MgCu2SiTe4 (I-42m, tetragonal)
functional: PBEsol
remark: without LO-TO splitting
top zone-centre optical mode: 353 1/cm

Ag4Pt2GaSi (P-6m2, hexagonal)
functional: PBEsol
average DOS within approximately ±0.2 eV of the Fermi level: 0.423 states/eV per atom
Hill shear modulus: 29.46 GPa
isotropic Young's modulus in the Voigt–Reuss–Hill (VRH) scheme: 82.53 GPa
elastic stiffness coefficient c11: 191.0 GPa
elastic stiffness coefficient c12: 157.1 GPa
elastic stiffness coefficient c13: 102.1 GPa